DFT results

| formula | space group | case | method | remark | result | experiment |
|---|---|---|---|---|---|---|
| Au2CdSiTe4 | I-42m | - | r²SCAN | - | crystal density 7.018 g/cm^3; mean distance to the closest neighbouring atom 2.642 angstrom; unit cell dimension a 6.327 angstrom; unit cell dimension c 12.35 angstrom; mean Au–neighbor distance (4 nearest neighbors) 2.727 angstrom | - |
| Ca3Al3Si2NbO14 | P321 | - | SevenNet-l3i5 (machine-learned potential) | - | atomic volume 12.3 Å³ per atom | - |
| IrCu₃ | Pm3̄m | - | HSE06 | - | average v_F 4.356 10⁵ m/s; shear modulus (VRH average) 49.42 GPa; Young's modulus (Voigt–Reuss–Hill average) 136.3 GPa; single-crystal elastic constant C11 206.2 GPa; single-crystal elastic constant C12 179.7 GPa; single-crystal elastic constant C44 109.3 GPa | - |
| AgAs₃ | R3̄m | - | OFR2 | - | N(E) within ~0.2 eV of E_F 0.475 states/eV per atom; average v_F 8.976 10⁵ m/s | - |
| LaPt₄Ag | F4̄3m | - | optB88-vdW | - | atomic volume 19.0 Å³ per atom | - |
| IrPd₇ | Fm3̄m | - | HSE03 | doubtful | N(E) within ~0.2 eV of E_F 1.342 states/eV per atom | - |
| BaSrLi | I4mm | - | PET-MAD-S 1.6 (machine-learned potential) | - | ΔH_f 0.01 eV atom⁻¹ | - |
| MgCd₂ZnS₄ | R3m | - | r²SCAN | - | hole effective mass (harmonic mean over directions) 0.523 mₑ | - |
| Mg₂Cd₄TeSSe₄ | C2/m | biaxially strained by -0.75% in the (001) plane | LC-ωPBE | doubtful | calculated electronic band gap 4.75 eV | - |
| Be2Si2P3Sb | C2 | - | N12 | doubtful | one-third of the trace of the high-frequency dielectric tensor 10.44; n_∞ (orientational average) 3.231 | - |
| Sc₂AgF₈ | C2/m | - | HSE06 | - | lowest Γ-point phonon frequency excluding acoustic modes (imaginary reported as negative) 72.65 cm^-1 | - |
| ordered Ir₂Ge₀.₅Si₀.₅ | P4mm | - | PET-OMat-S (machine-learned potential) | without LO-TO splitting | top zone-centre optical mode 468 cm^-1 | - |
| alpha-molybdenum diboride | - | - | r²SCAN | - | N(E) within ~0.4 eV of E_F 0.470 states/eV per atom | - |
| Ba4PTe2I | I4/mmm | - | LDA | - | hole effective mass (harmonic mean over directions) 0.499 mₑ | - |
| gahnite (zinc aluminate) | - | - | r²SCAN | - | average κ_L at 300 K 30.16 W/(m·K); mean κ_lat of the monoisotopic crystal at T = 300 K 31.03 W/(m·K) | thermal conductivity = 27.3 W/(m K) (ceramic, 97.0% dense, xenon flash) |
| ordered In₀.₈Ga₀.₂N | I4̄ | - | r2SCAN+SOC | - | atomic volume 14.6 Å³ per atom | - |